r2SCAN+U gives tetragonal Mn3O40Pt34 (space group I4/mmm) (remark: the magnetic order is undecided) a net magnetic moment of 0.12 μB/atom.

Meep, on r2SCAN predicts that rhombohedral Ag6F12Rh (space group R-3) has a wire-grid extinction ratio at 248 nm of 1.9 dB and a wire-grid transmittance at 248 nm of 78 %.

r2SCAN+rVV10 predicts that tetragonal Al2Co3Fe (space group P4/mmm) has a largest atomic moment of 3.02 μB, a magnetisation of 0.90 T, a size of the spin polarisation at Fermi level of 42 % and a lead of parallel spins over the best other order of 21 meV per magnetic atom.

r2SCAN+rVV10, from the optical spectrum gives tetragonal Cu2Ge2Tm (space group I4/mmm) a plasma energy of the free electrons of 4.77 eV.

r2SCAN with the coupling to phonons gives delta-dinickel silicide a Sommerfeld coefficient γ in r2SCAN, with any correction for spin-orbit coupling of 4.94 mJ/(mol K²).

r2SCAN predicts that hexagonal In3MgY5 (space group P63/mcm) (remark: the magnetic order is undecided) has a largest atomic moment of 0.17 μB, a magnetisation of 0.05 T, a size of the spin polarisation at Fermi level of 28 % and a lead of parallel spins over the best other order of 1 meV per magnetic atom.

r2SCAN gives the (001) face of orthorhombic O5Sr2Y2 (space group Cmce) a surface energy of 1.10 J/m2.

r2SCAN gives rhombohedral Ba2Hf7O16 (space group R-3) a lattice thermal conductivity in its best direction at 300 K by the Boltzmann equation in r2SCAN of 6.01 W/(m K).

r2SCAN gives BaRhSn4 (space group Cmcm) a net magnetic moment of 0.00 μB/atom.

strained cells' levels (r2SCAN, without spin-orbit coupling) predicts that wurtzite CdSe (space group P63mc) has a holes' deformation potential of 1.8 eV.

r2SCAN+rVV10 gives tetragonal Ir2SnY2 (space group P4/mbm) a net magnetic moment of 0.00 μB/atom.

isotropic Eliashberg theory in PBEsol predicts that La2SeCl2 (space group R-3m) has a superconducting temperature by isotropic Eliashberg theory of 0.0 K.